First-principles data

With ωB97X-D3(BJ), we obtain for the transition state of the gas-phase protolysis W(CH3)6 + HCl → W(CH3)5Cl + CH4 (singlet path) a W-C distance (breaking bond) of 2.31 Å, a W-C Mayer bond order (breaking bond) of 0.82, a H-Cl distance (breaking bond) of 1.39 Å, a H-Cl Mayer bond order (breaking bond) of 0.69, a W-Cl distance (forming bond) of 2.84 Å and a W-Cl Mayer bond order (forming bond) of 0.39.